Simulation summary

| Formula | Space group | Case | Functional | Remark | Result |
|---|---|---|---|---|---|
| t-phase ZrO2 (space group P42/nmc) with 6.25 cation% Ti | - | lattice-matched to the polar phase's (001) plane under -2% biaxial strain, own minimum-energy orientation, cation disorder from a single Zr30Ti2O64 SQS | DFT-LDA | the same calculation in r2SCAN+rVV10 missed its lab check | relative energy with respect to the ferroelectric Pca2_1 film 0.9 meV per formula unit |
| amorphous In-Zn oxide (In:Zn = 1:3) | - | O atom (bonded to 2 In and 1 Zn; to 2 In and 2 Zn without the defect; 2.23 Å from the defect) at an O vacancy (charge +2; the missing O was bonded to 2 In and 2 Zn; nearest metals Zn at 1.8 Å, Zn at 2.4 Å, In at 2.6 Å, Zn at 2.6 Å and In at 2.7 Å) | r2SCAN meta-GGA | not checked against measurements; a learned potential made the glass; without the cell's charged background, about 0.2 eV higher per unit of positive charge; with the core hole its sign may differ | initial-state chemical shift of the O 1s binding energy from its mean in the defect-free film -0.06 eV; O 1s binding energy shift in the initial-state approximation, relative to the same atom without the defect -0.15 eV |
| SiO2 on Si0.75Ge0.25(110) pseudomorphic to Si | - | Si dangling bond (backed by three Si, a centre of the Pb family) near the interface, 0.7 Å into the Si0.75Ge0.25 from interface 2, total charge +1, reaction: Si-H + H in a bond of the channel → bare Si + H2 | HISS | one path at one site in one model; the H2 is bound to the site; an end point may not be fully relaxed; the same calculation in HSE06 missed its lab check | initial-state energy relative to an isolated neutral dangling bond, gas-phase H2 and a hole at the valence-band maximum of Si0.75Ge0.25 -0.39 eV; transition state energy (ETS) with respect to the isolated neutral DB, gaseous H2 and a hole at the Si0.75Ge0.25 valence band edge 0.63 eV; energy of the reaction end point, taking the isolated charge-neutral dangling bond plus H2(g) plus a hole at the Si0.75Ge0.25 VBM as zero -0.12 eV |
| gas-phase dissociative ionization e⁻ + WO2(NMe2)2 → WO(NMe2)2⁺ + O + 2 e⁻ | - | - | B2GP-PLYP-D3(BJ)//ωB97X-D3(BJ) | not checked against measurements | thermochemical onset at 0 K 13.57 eV |
| wurtzite gallium nitride | - | point defect Ni_i, charge +1, spin 1/2, about Cs symmetry, nucleus: Ni with 3 N at 1.92 to 1.98 Å and 6 Ga at 2.31 to 2.46 Å, part of the defect and with the most spin | r²SCAN on HSE06 geometries | - | spin-up minus spin-down electron count in the atom's Voronoi cell 0.794 electrons |
| dissociation of BFI into BF and I in the gas phase | - | - | ωB97M-V//ωB97X-D3(BJ) | not checked against measurements | D_0 1.08 eV |
| ruthenium substituted on the Al sublattice at the symmetric (101)[010] tilt grain boundary in θ-CuAl2 | - | areal solute density 1.08 atoms/nm² | DFT (PBEsol) | not checked against measurements; a lower structure of the clean boundary exists | segregation energy relative to the equivalent site in bulk CuAl2 (negative if bound), most stable site -0.56 eV |
| O interstitial in amorphous In-Ga-Zn-O (In:Ga:Zn = 1:2:1) | - | at a site where it rests at charge 0 as a peroxide ion, with O bonded to In at 2.14 Å, In at 2.20 Å, and O bonded to Zn at 2.01 Å, Zn at 2.21 Å, In at 2.25 Å | r2SCAN meta-GGA | a learned potential made the glass; not checked against measurements, and a related check on crystals missed; one site in one model | trap level Et − Ev (0/2-) 0.93 eV |
| amorphous SiO2 with 4.1×10¹⁴ OH/cm² | - | reaction O-H* + Hf(NO3)4 → O-Hf(NO3)3* + HNO3 at a full inhibitor layer of bis(dimethylamino)dimethylsilane (bound by SiMe2(NMe2)2 + H* → SiC4H12N* + C2H7N; 2.1 per nm²), A = 1.45 nm² per cell | optB88-vdW//r²SCAN+rVV10 | not checked against measurements; from a constrained structure, not a true saddle; one patch of a glass that a learned potential made; the slab has a lower form | apparent barrier (transition state vs. separated reactants) 0.02 eV; barrier height measured from the adsorbed state 0.78 eV; inhibitor-induced shift in transition-state energy (inhibited minus uninhibited surface, each at its best site) 0.54 eV |
| Al(CH3)2F* fragmentation step giving Al(CH3)F* + CH3* on a RhAl(110) slab with an Al/Rh mixed termination | - | - | harmonic transition-state theory on rev-vdW-DF2 | this method missed its lab check on barriers | lg(k_fwd/s⁻¹) at 200 °C 12.9; lg(k_fwd/s⁻¹) at 300 °C 12.9; lg(k_fwd/s⁻¹) at 400 °C 12.9; log10(k_rev/s⁻¹) at 300 °C, per site at unit coverages 11.0; reactive sticking coefficient at 300 °C (log10) 0.0 |
| wurtzite AlN with 4.17% Be on the cation sublattice and 4.17% O on the anion sublattice | - | zero external stress, random alloy modelled by one Al46Be2N46O2 SQS | DFT-LDA | the same calculation in r2SCAN+rVV10 missed its lab check | ε∞ perpendicular to c 4.39; electronic contribution-only relative permittivity ε∞,33, 3 ∥ c 4.60 |
| PdSbSe | P213, no. 198 | r2SCAN-relaxed structure | LAK | - | G/A (ballistic) across (001) 0.263 ×10¹⁵ S/m²; G/A (ballistic) across (110) 0.251 ×10¹⁵ S/m²; G/A (ballistic) across (111) 0.250 ×10¹⁵ S/m² |
| Ar–Pt pair (neutral atoms, isolated) | - | most stable electronic state found, plus sign indicates excess positive charge on the Pt side | scalar-relativistic r²SCAN | - | permanent dipole moment (PDM) at R = 0.3 Å 4.35 D; permanent dipole moment (PDM) at R = 0.35 Å 4.14 D; permanent dipole moment (PDM) at R = 0.4 Å 3.94 D; permanent dipole moment (PDM) at R = 0.45 Å 3.28 D; permanent dipole moment (PDM) at R = 0.5 Å 2.19 D; permanent dipole moment (PDM) at R = 0.6 Å 1.19 D |
| carbon-bridged OSG (SiCOH) with bridging CH2:O = 1:3 (model Si32C16O48H32) | - | reaction Si-O + H2O → Si-OH + H-O of one molecule with one Si-O bond, at one 1.62 Å bond picked for a low product, with the attacked Si bonded to 4 O, and the leaving O to 2 Si at an angle of 162° to the bond, in the product | r²SCAN+rVV10 | the glass is a bond-switching model | Si···O separation of the attacked centre and the leaving atom 3.31 Å; r(Si_attacked–O_molecule) 1.61 Å; r(O_mol···H_transferred) 3.18 Å; distance between the leaving O and the transferred H 0.97 Å |
| amorphous In-Ga-Zn oxide (In:Ga:Zn = 1:3:6) | - | H atom (neighbours Zn at 1.67 Å (which has 3 O), Zn at 1.74 Å (3 O); nearest O at 2.83 and 2.88 Å) at an O vacancy holding one H (charge +1; as H on metal; the missing O was bonded to 1 Ga and 3 Zn; nearest metals Zn at 1.8 Å, Zn at 1.9 Å, Zn at 2.3 Å, Ga at 2.8 Å and Zn at 3.3 Å) | HSE06 on r²SCAN geometries | such values missed their lab check, which had only other elements; a learned potential made the glass | ²H C_Q 0.050 MHz; EFG asymmetry parameter η 0.71 |
| Mn(H2PO4)(H2O)5⁺ (aq) | - | octahedral, sextet, ligand bound by 1 phosphoryl O, protonated at phosphoryl O ×2; ligand, in any protonation state: phosphate | B3LYP-D4/C-PCM with no outer waters | - | highest harmonic vibrational frequency 3833 cm-1 |
| gaseous FeO2⁻ | - | sextet, anion of: iron dioxide | PBE0-D3(BJ)//ωB97X-D3(BJ) | a ground state's spin is unsure | electronic energy difference E(quartet) − E(sextet) 0.09 eV; doublet energy relative to the sextet without ZPE or thermal corrections 0.54 eV |
| SrTiO3 (perovskite, 4 f.u.) with N-for-O substitution (×2) and O vacancy (×1) | - | most stable configuration found, fully relaxed, P1 symmetry, pseudocubic a ≤ b ≤ c | PBEsol on r²SCAN+rVV10 geometries | not checked against measurements | mean Born effective charge Z*aa of O -3.40 e; bb component of the Born effective charge tensor averaged over O sites -3.00 e; avg. O Born effective charge (BEC, cc component) -2.65 e; mean Born effective charge Z*aa of N -1.91 e; bb component of the Born effective charge tensor averaged over N sites -3.67 e; avg. N Born effective charge (BEC, cc component) -4.26 e |
| Zn and Hf co-doped wurtzite Al0.67Sc0.33N (8.33% and 8.33% of cation sites, respectively) | - | zero external stress, random alloy modelled by one Al24Sc16Hf4Zn4N48 SQS | DFT (PBEsol) | the same calculation in r2SCAN+rVV10 missed its lab check; functionals disagree widely | k_t² 38.9 % |
| beta-Ga2O3 | C2/m | Mn on Ga's site, on the Ga site with 6 O neighbours at a mean 2.00 Å, net spin 3 μB at charge +1 and 4 μB at charge 0 | DD-r²SCAN + one-dimensional multiphonon theory with HSE06 coupling | from an extrapolated curve; other routes probably dominate; depends on where the coupling is taken; such values missed their lab check badly, and real capture can be far faster | direct nonradiative multiphonon electron capture cross section at T = 300 K, initial charge state +1 3e-19 cm² |
| Cu(111): cyclo[CH(O)CH2CHCHCHCH2CH2CH]* → cyclo[CH2CH2CHCHCH2CHCHCH]* + O* | - | - | harmonic transition-state theory on optB88-vdW//rev-vdW-DF2 | the same calculation in rev-vdW-DF2 missed its lab check on barriers | lg(k_fwd/s⁻¹) at 200 °C 5.2; lg(k_fwd/s⁻¹) at 300 °C 6.7; lg(k_fwd/s⁻¹) at 400 °C 7.7; log10(k_rev/s⁻¹) at 300 °C, per site at unit coverages 3.5 |
| reaction RhO(cod)* → RhO* + cod* on Rh(111) | - | cod: 1,5-cyclooctadiene | harmonic transition-state theory on optB88-vdW//rev-vdW-DF2 | the same calculation in rev-vdW-DF2 missed its lab check on barriers; DFT didn't follow the whole path | lg(k_fwd/s⁻¹) at 200 °C -5.1; lg(k_fwd/s⁻¹) at 300 °C -1.9; lg(k_fwd/s⁻¹) at 400 °C 0.4; log10(k_rev/s⁻¹) at 300 °C, per site at unit coverages 8.1 |
| 180° domain wall of (010) orientation in Hf0.75Zr0.25O2 in its polar orthorhombic Pca2_1 structure | - | with the tetragonal pattern kept and the polar layers shifted by half a cell, cations ordered with one Zr in each 12-atom cell | LDA on r²SCAN+rVV10 geometries | not checked against measurements; the cell's two walls differ | domain-wall energy 376.5 mJ/m²; barrier for rigid one-step wall motion, O staying in its cation tetrahedron 144.9 mJ/m² |
| hafnium oxide | Pca21, no. 29 | point defect F_i | r²SCAN with HSE06 band edges | a lower state may be missing; such peaks were too low in GaN | luminescence band maximum for radiative capture of an electron by the defect with charge 0 3.07 eV |
| a-In–Ga–Zn–O with cation ratio In:Ga:Zn = 3:2:1 | - | O atom (neighbours Ga at 1.81 Å (which has 4 O), In at 2.14 Å (6 O), In at 2.16 Å (4 O); 2.74 Å from the defect) at an O vacancy holding two H (charge 0; as two H on metals; the missing O was bonded to 2 In, 1 Ga and 1 Zn; nearest metals Zn at 1.9 Å, Ga at 2.1 Å, In at 2.5 Å, In at 3.1 Å and In at 3.6 Å) | LAK on r²SCAN geometries | such values missed their lab check; a learned potential made the glass | C_Q (e²qQ/h) of ¹⁷O 4.39 MHz; EFG asymmetry parameter η 0.42 |
| SiF2CH3* dissociation to CH3* + SiF2* on CoSi2(111)-Si | - | - | harmonic transition-state theory on r²SCAN+rVV10//rev-vdW-DF2 | the same calculation in rev-vdW-DF2 missed its lab check on barriers | lg(k_fwd/s⁻¹) at 200 °C 5.3; lg(k_fwd/s⁻¹) at 300 °C 6.4; lg(k_fwd/s⁻¹) at 400 °C 7.3; log10(k_rev/s⁻¹) at 300 °C, per site at unit coverages 7.2 |
| gaseous AsOF3 | - | name: trifluorooxoarsenic | binary-encounter-Bethe (BEB) theory on Hartree-Fock orbitals with an ωB97M-V threshold | not checked against measurements | total ionisation cross section σ_ion for 200 eV electrons 5.99 Å²; total ionisation cross section σ_ion for 500 eV electrons 3.96 Å²; total ionisation cross section σ_ion for 1000 eV electrons 2.52 Å² |
| gas-phase NH2⁺ formation via e⁻ + GeCl2(NH2)2 → GeCl2(NH2) + NH2⁺ + 2e⁻ | - | - | CCSD(T)//ωB97X-D3(BJ) | not checked against measurements | thermochemical onset at 0 K 14.85 eV |
| amorphous InGaZnO4 with a low mass density of 5.53 g cm⁻³ | - | Zn atom (bonded to 5 O; to 4 O without the defect; 3.97 Å from the defect) at an O vacancy (charge +2; the missing O was bonded to 2 In and 1 Ga; nearest metals In at 2.1 Å, In at 2.5 Å, Ga at 2.6 Å, Ga at 3.2 Å and Zn at 3.6 Å) | r2SCAN meta-GGA | such values missed their lab check; a learned potential made the glass; includes a lasting rearrangement of the glass | QCC C_Q for Zn-67 -28.6 MHz; EFG asymmetry parameter η 0.33 |
| the gas-phase dissociation Mg(NEtMe)(OH)⁺ → Mg(OH) + NEtMe⁺ (rearranged) | - | - | ωB97M-V//ωB97X-D3(BJ) | not checked against measurements | energy of dissociation at 0 K 0.93 eV |
| the gas-phase dissociative ionization e⁻ + GeCl3(NiPr2) → GeCl2(NiPr2)⁺ + Cl + 2 e⁻ | - | - | r²SCAN-D4//ωB97X-D3(BJ) | not checked against measurements | thermochemical onset at 0 K 10.79 eV |
| clean (100) surface of TiN | - | reaction [C2H3O2]* + Mo(cht)(CO)3 → [C2H3O2]Mo(cht)(CO)2* + CO (Mo(cht)(CO)3 = tricarbonyl(cycloheptatriene)molybdenum) at a full inhibitor layer of acetic acid (bound by AcOH → C2H3O2* + ½ H2; 5.6 per nm²), less one molecule per cell,, at a gas pressure of 10 Pa, in a 1.78 nm² simulation cell | transition-state theory on r²SCAN+rVV10 | not checked against measurements; a spectator ligand has slipped on or left its metal; an unconfirmed saddle; with estimated vibrations | log10 of the net rate per site in s⁻¹ at 150 °C, ignoring competing reactions -19.6; log10 of the net rate per site in s⁻¹ at 250 °C, ignoring competing reactions -16.5; log10 of the net rate per site in s⁻¹ at 350 °C, ignoring competing reactions -14.3 |